Computed values

CrB-type vanadium monoboride
functional: r2SCAN+rVV10
density of states N(E) averaged over approximately E_F ± 0.2 eV: 0.288 states/eV per atom
mean Fermi velocity ⟨v_F⟩: 4.154 10⁵ m/s

Mo2VCr2N5 (R3m)
functional: PBEsol
remark: doubtful: the average over energy may be far from the value at the Fermi level itself, and can even change the other way
density of states N(E) averaged over approximately E_F ± 0.2 eV: 0.545 states/eV per atom

ZnSnGePAs (P1), (001) in-plane biaxial strain of -1%
functional: revTPSS
density of states N(E) averaged over approximately E_F ± 0.2 eV: 0.046 states/eV per atom

indium bismuthide (P4/nmm), under uniaxial strain of -2% in the [110] direction
functional: r2SCAN+rVV10
remark: doubtful: the k-mesh, or the interpolation on it, may be too coarse
density of states N(E) averaged over approximately E_F ± 0.2 eV: 0.226 states/eV per atom
mean Fermi velocity ⟨v_F⟩: 6.090 10⁵ m/s

vanadium dioxide(R), under uniaxial strain of +1.2% in the [110] direction
functional: r²SCAN
density of states N(E) averaged over approximately E_F ± 0.2 eV: 0.461 states/eV per atom
spin polarisation of the electronic states near the Fermi level: 100 %
largest atomic spin magnetic moment: 1.140 μB
strain energy: 1.909 meV atom⁻¹
axial stress under uniaxial loading (tensile positive): 5.475 GPa

TaNb3B4 (Pm-3m), under uniaxial strain of +0.8% in the [110] direction
functional: SG4
density of states N(E) averaged over approximately E_F ± 0.2 eV: 0.214 states/eV per atom
strain energy: 0.839 meV atom⁻¹
axial stress under uniaxial loading (tensile positive): 2.892 GPa

Ir2InB (Cmcm), under uniaxial strain of +1% in the [010] direction
functional: PBEsol
remark: doubtful: the average over energy may be far from the value at the Fermi level itself, and can even change the other way
density of states N(E) averaged over approximately E_F ± 0.2 eV: 0.313 states/eV per atom

Gd6CoTe2 (P-62m), under uniaxial strain of -1% in the [0001] direction
functional: PBEsol
density of states N(E) averaged over approximately E_F ± 0.2 eV: 1.210 states/eV per atom
spin polarisation of the electronic states near the Fermi level: -16.59 %
largest atomic spin magnetic moment: 6.928 μB
strain energy: 0.628 meV atom⁻¹
axial stress under uniaxial loading (tensile positive): -0.825 GPa

B11 TiCu, [110], [001] shear strain component = +0.75%
functional: LDA
density of states N(E) averaged over approximately E_F ± 0.2 eV: 0.621 states/eV per atom
mean Fermi velocity ⟨v_F⟩: 3.835 10⁵ m/s

CoNiAl2 (Fm-3m), same cell size and shape as NiAgAl2
functional: AM05
density of states N(E) averaged over approximately E_F ± 0.2 eV: 0.749 states/eV per atom
mean Fermi velocity ⟨v_F⟩: 3.660 10⁵ m/s
spin polarisation of the electronic states near the Fermi level: -20.24 %
largest atomic spin magnetic moment: 0.458 μB

LaPd2SbAs (P4/nmm)
functional: TASK
density of states N(E) averaged over approximately E_F ± 0.2 eV: 0.297 states/eV per atom

NaBe4Bi3 (R-3m)
functional: SCAN+rVV10
density of states N(E) averaged over approximately E_F ± 0.2 eV: 0.123 states/eV per atom

TiCrIrZn (F-43m), under uniaxial strain of -2% in the [001] direction
functional: optB88-vdW
density of states N(E) averaged over approximately E_F ± 0.2 eV: 0.260 states/eV per atom
mean Fermi velocity ⟨v_F⟩: 2.234 10⁵ m/s
spin polarisation of the electronic states near the Fermi level: -66.02 %
largest atomic spin magnetic moment: 2.769 μB

Nb6GaGe (Pm-3)
functional: r²SCAN
density of states N(E) averaged over approximately E_F ± 0.2 eV: 1.341 states/eV per atom

TiTe3Se (Ama2), same cell size and shape as HfTe3Se
functional: PBEsol
density of states N(E) averaged over approximately E_F ± 0.2 eV: 0.340 states/eV per atom
G_VRH: 21.70 GPa
E_Hill: 49.18 GPa
ν (Hill average): 0.133
polycrystalline longitudinal sound velocity: 2.938 km s⁻¹
S-wave velocity of the polycrystalline material: 1.912 km s⁻¹

SnAl2C (R-3m), same cell size and shape as GaAl2C
functional: PBEsol
density of states N(E) averaged over approximately E_F ± 0.2 eV: 0.210 states/eV per atom
mean Fermi velocity ⟨v_F⟩: 11.30 10⁵ m/s

Ti2IrAl5 (C2/m)
functional: r²SCAN
density of states N(E) averaged over approximately E_F ± 0.2 eV: 0.478 states/eV per atom

CuGe2SSe2 (Imm2)
functional: r²SCAN
density of states N(E) averaged over approximately E_F ± 0.2 eV: 0.330 states/eV per atom

WMoNi2 (P4/mmm), on the lattice of WMoRu2
functional: HSE06
density of states N(E) averaged over approximately E_F ± 0.2 eV: 0.619 states/eV per atom
mean Fermi velocity ⟨v_F⟩: 5.638 10⁵ m/s

TaNbCN (R-3m), uniaxial ε_[0001] = +3.6%, ε_⊥ = 0
functional: TPSS
density of states N(E) averaged over approximately E_F ± 0.2 eV: 0.286 states/eV per atom

AuPb4P2 (C2/m)
functional: rev-vdW-DF2
density of states N(E) averaged over approximately E_F ± 0.2 eV: 0.362 states/eV per atom

4H-silver
functional: HSE06
density of states N(E) averaged over approximately E_F ± 0.2 eV: 0.240 states/eV per atom
mean Fermi velocity ⟨v_F⟩: 15.78 10⁵ m/s

ScHfAs (P4/nmm)
functional: PBEsol
density of states N(E) averaged over approximately E_F ± 0.2 eV: 0.824 states/eV per atom
G_VRH: 53.89 GPa
E_Hill: 139.0 GPa
C11: 144.2 GPa
C12: 95.83 GPa
C13: 73.71 GPa

Pt3CuAl2 (P3m1)
functional: LDA
density of states N(E) averaged over approximately E_F ± 0.2 eV: 0.433 states/eV per atom